Q: What does r2SCAN+rVV10 give for the reaction O-H* + RuCpEt(CO)2 → O-Ru(C5H5)(CO)2* + C2H6 (RuCpEt(CO)2 = dicarbonyl(cyclopentadienyl)(ethyl)ruthenium) at a full inhibitor layer of bis(dimethylamino)dimethylsilane (bound by SiMe2(NMe2)2 + H* → SiC4H12N* + C2H7N; 0.7 per nm²) on methylated amorphous SiO2 as a model for SiOCH, with 2.8 Si–CH3 nm⁻² and 1.4 OH nm⁻² (1.45 nm² supercell) (remark: an unconfirmed saddle; one patch of a glass that a learned potential made; the slab may have a lower form)?
A: The reacting H-C distance at the transition state is 1.22 Å, the reacting Ru-O distance at the transition state is 3.00 Å, the reacting O-H distance at the transition state is 1.58 Å and the reacting Ru-C distance at the transition state is 2.52 Å.

Task: estimate the r2SCAN+rVV10 result for the reaction N-H* + Ru(EtCp)(dmpd) → N-Ru(dmpd)* + EtCpH (Ru(EtCp)(dmpd) = (2,4-dimethylpentadienyl)(ethylcyclopentadienyl)ruthenium) at a full inhibitor layer of acetylacetone (enol) (bound by Hacac + NH2* → C5H7O2* + NH3; 3.4 per nm²), less one molecule per cell, on a-Si3N4 with 4.3 NH2/nm² and 4.3 NH/nm² (1.16 nm² supercell) (remark: a spectator ligand has slipped on or left its metal; one patch of a glass that a learned potential made; the slab has a lower form).
Answer: reacting H-C distance at the transition state 1.46 Å, reacting Ru-N distance at the transition state 2.16 Å, reacting N-H distance at the transition state 2.65 Å, reacting Ru-C distance at the transition state (shortest of 5) 2.12 Å and reacting Ru-C distance at the transition state (longest of 5) 2.19 Å